Calculated properties

FePt₂Ni [R3m, no. 160] was studied in revPBE, where its density of states within about 0.4 eV of the Fermi energy equals 1.008 states/eV per atom, its DOS spin polarization near EF equals -42.26 % and its largest single-site spin moment (m_max) equals 2.963 μB. NbMoSe₄ [P6̄m2, no. 187] was studied in PBE+D3(BJ), where its density of states within about 0.4 eV of the Fermi energy equals 0.397 states/eV per atom. Within LDA, Ni substituting for Co in ZrCoH3 [Cmcm] (25% Ni) is found to have a density of states within about 0.4 eV of the Fermi energy of 0.412 states/eV per atom, a DOS spin polarization near EF of -5.13 %, a total spin moment per cell of 1.294 μB and a largest single-site spin moment (m_max) of 0.445 μB. A neutral Li interstitial in 9R Li [R-3m] (48-atom cell) was studied in PBEsol, where its density of states within about 0.4 eV of the Fermi energy equals 0.443 states/eV per atom. An Ir-on-Pt substitution (Ir_Pt) in half-Heusler MnPtSn (12.5% Ir) was studied in PBEsol, where its density of states within about 0.4 eV of the Fermi energy equals 0.620 states/eV per atom, its DOS spin polarization near EF equals -13.35 %, its total spin moment per cell equals 28.17 μB and its largest single-site spin moment (m_max) equals 3.615 μB. Within PBE, Cu3Al4 [C2/m] is found to have a density of states within about 0.4 eV of the Fermi energy of 0.350 states/eV per atom. Fe₂ScIn₃S₈ [R3̄m, no. 166] was studied in PBEsol, where its density of states within about 0.4 eV of the Fermi energy equals 0.408 states/eV per atom, its DOS spin polarization near EF equals -97.21 % and its largest single-site spin moment (m_max) equals 3.262 μB. W substituting for Nb (site 2 of 3) in TaNb3V2N6 [P3m1] (11.1% W) was studied in r²SCAN, where its density of states within about 0.4 eV of the Fermi energy equals 0.115 states/eV per atom. A neutral S vacancy in TaWS2Se2 [P-6m2] (24-atom cell) was studied in PBE+D3(BJ), where its density of states within about 0.4 eV of the Fermi energy equals 0.456 states/eV per atom. scheelite-type AgO₄I was studied in PBEsol (remark: doubtful), where its density of states within about 0.4 eV of the Fermi energy equals 0.115 states/eV per atom. A Sb-on-Si substitution (Sb_Si) (next to 6 Ni and 3 Pd) in PdNiSi [P31m, no. 157] (1 in 9) was studied in rev-vdW-DF2, where its density of states within about 0.4 eV of the Fermi energy equals 0.242 states/eV per atom. Within PBEsol, AuAg [P6̄m2, no. 187] (remark: doubtful) is found to have a density of states within about 0.4 eV of the Fermi energy of 0.312 states/eV per atom. Within r²SCAN, a neutral Ag-on-Zr antisite in ZrAg [R-3m] (32-atom cell) is found to have a density of states within about 0.4 eV of the Fermi energy of 0.836 states/eV per atom. Within PBEsol, O substituting for N in Ti2CN [R-3m] (1 in 7) is found to have a density of states within about 0.4 eV of the Fermi energy of 0.324 states/eV per atom. A Ta-on-Ti substitution (Ta_Ti) in TiNbGe₄ [F222, no. 22] (25% Ta) was studied in WC, where its density of states within about 0.4 eV of the Fermi energy equals 0.374 states/eV per atom. MnZn₅O₆ [P3m1, no. 156] was studied in r²SCAN, where its density of states within about 0.4 eV of the Fermi energy equals 0.042 states/eV per atom, its DOS spin polarization near EF equals 66.85 % and its largest single-site spin moment (m_max) equals 4.427 μB. A Cl-on-O substitution (Cl_O) in O1-cobalt dioxide [P3̄m1, no. 164] (1 in 18) was studied in r2SCAN+D3(BJ), where its density of states within about 0.4 eV of the Fermi energy equals 0.616 states/eV per atom, its DOS spin polarization near EF equals -78.78 %, its total spin moment per cell equals 8 μB and its largest single-site spin moment (m_max) equals 0.700 μB. Within rev-vdW-DF2, Hf₃SSe₂Te₃ [P3m1, no. 156] is found to have a density of states within about 0.4 eV of the Fermi energy of 0.258 states/eV per atom. A Ga-on-Zn substitution (Ga_Zn) in CuZn [R3̄m, no. 166] (1 in 16) was studied in PBEsol, where its density of states within about 0.4 eV of the Fermi energy equals 0.264 states/eV per atom. The neutral O interstitial (Oᵢ) in TaNbCN [R3m, no. 160] (28-atom cell) was studied in r²SCAN, where its density of states within about 0.4 eV of the Fermi energy equals 0.290 states/eV per atom. Within PBE, a C-on-N substitution (C_N) in Cu₂NF [P4̄m2, no. 115] (12.5% C) is found to have a density of states within about 0.4 eV of the Fermi energy of 0.333 states/eV per atom. A Sc-on-Ti substitution (Sc_Ti) (14-fold site) in Ti₃Ta₃Ru₄Cu₂ [P3̄m1, no. 164] (16.7% Sc) was studied in r2SCAN+D3(BJ), where its density of states within about 0.4 eV of the Fermi energy equals 0.482 states/eV per atom. TiNbSi₄ [Pmma, no. 51] was studied in PW91 (remark: doubtful: the average over energy may be far from the value at the Fermi level itself, and can even change the other way), where its density of states within about 0.4 eV of the Fermi energy equals 0.351 states/eV per atom. Within LDA, a neutral Zr self-interstitial (Zrᵢ) in rock-salt zirconium monoarsenide (32-atom cell) is found to have a density of states within about 0.4 eV of the Fermi energy of 0.556 states/eV per atom. An As-on-Si substitution (As_Si) in WGeSi [Cmcm, no. 63] (1 in 12) was studied in PBE, where its density of states within about 0.4 eV of the Fermi energy equals 0.225 states/eV per atom. Within r2SCAN+rVV10, a neutral Se-on-S antisite (Se_S) (site 1 of 4) in Sn₂S₂SeTe [P3m1, no. 156] (36-atom cell) is found to have a density of states within about 0.4 eV of the Fermi energy of 0.185 states/eV per atom. Within PBE, a neutral Ti-on-S antisite (Ti_S) in titanium monosulfide (TiS) [P6̄m2, no. 187] (36-atom cell) is found to have a density of states within about 0.4 eV of the Fermi energy of 0.504 states/eV per atom. An Y-on-Zr substitution (Y_Zr) in D023 zirconium trialuminide (25% Y) was studied in LDA, where its density of states within about 0.4 eV of the Fermi energy equals 0.293 states/eV per atom. Within PBEsol, a neutral Ta-on-Al antisite (Ta_Al) (site 2 of 3) in ordered Ta₀.₅Nb₀.₅Al₃ [Cmmm, no. 65] (32-atom cell) is found to have a density of states within about 0.4 eV of the Fermi energy of 0.269 states/eV per atom. A B-on-P substitution (B_P) (next to 2 Mo and 4 Ta) in TaWMo₂P₄ [Pmm2, no. 25] (25% B) was studied in r²SCAN, where its density of states within about 0.4 eV of the Fermi energy equals 0.377 states/eV per atom. Within PBE, Co2NiSi6 [Immm] is found to have a density of states within about 0.4 eV of the Fermi energy of 0.244 states/eV per atom. Within PBE, a neutral vacancy on the Nb sublattice (V_Nb) (site 2 of 2) in Nb₃WSi₈ [Immm, no. 71] (36-atom cell) is found to have a density of states within about 0.4 eV of the Fermi energy of 0.407 states/eV per atom.